Calculated properties

formula & space group & case & functional & net spin moment of the cell [μB] & largest spin moment on one atom [μB] \\
\hline
AgVF6 & R-3 & Hg incorporated on the Ag sublattice (Hg_Ag), 1 out of 4 & MGGAC & 0.970 & 0.402 \\